DFT results

Compound & Symmetry & Functional & Result & lab value \\
\hline
Ba3MgNb2O9 & P63/mmc, no. 194 & r2SCAN meta-GGA & density ρ 5.95 g/cc; energy above the lowest-energy combination of other phases 24 meV atom⁻¹; cohesive energy 6.26 eV per atom & Ba3MgNb2O9 (1:2 ordered hexagonal perovskite, P-3m1): density = 6.236 g/cm³ (theoretical density from lattice parameters) \\
RbPbBr3 & Pnma, no. 62 & r2SCAN+rVV10 & density ρ 5.11 g/cc; energy above the lowest-energy combination of other phases 2 meV atom⁻¹; cohesive energy 3.13 eV per atom & - \\
TiP-type ZrAs & P63/mmc, no. 194 & r2SCAN meta-GGA & density ρ 6.73 g/cc; energy above the lowest-energy combination of other phases -221 meV atom⁻¹; cohesive energy 5.61 eV per atom; D(E_F) 0.34 per eV per atom & - \\
BeGeAs2 & I-42d, no. 122 & r2SCAN+rVV10 & density ρ 4.90 g/cc; energy above the lowest-energy combination of other phases -66 meV atom⁻¹; cohesive energy 3.76 eV per atom & - \\
Ge3AsTe6 & P21/m, no. 11 & r2SCAN+D4 & density ρ 6.02 g/cc; energy above the lowest-energy combination of other phases 85 meV atom⁻¹; D(E_F) 0.30 per eV per atom & - \\
wurtz-stannite Cu2ZnSiS4 & - & r2SCAN meta-GGA & density ρ 4.04 g/cc; energy above the lowest-energy combination of other phases -15 meV atom⁻¹; cohesive energy 3.89 eV per atom & density = 3.964 g/cm³ (orthorhombic, calculated from X-ray cell) \\
NbNi2Se3 & P21/m, no. 11 & DFT (PBEsol) & density ρ 6.51 g/cc; energy above the lowest-energy combination of other phases 4 meV atom⁻¹; D(E_F) 0.64 per eV per atom & - \\
K2TiS3 & C2/c & r2SCAN meta-GGA & density ρ 2.32 g/cc; energy above the lowest-energy combination of other phases -34 meV atom⁻¹; cohesive energy 4.13 eV per atom & - \\